Computed values

With DFT-PBEsol, we obtain for Pb2Ge3 (R-3m) a bulk modulus B0 of 43 GPa.

Calculations on Sc₂InAlN₄ (C2/m, monoclinic) with DFT-PBEsol yield a bulk modulus B0 of 209 GPa.

Calculations on Mg3PbSe4 (I-42m) with PET-OMAD-S (machine-learned potential) yield a bulk modulus B0 of 40 GPa.

Calculations on La₃RhAl₃Ge₂ (P-62m, hexagonal) with PET-MAD-S 1.6 (machine-learned potential) yield a bulk modulus B0 of 68 GPa.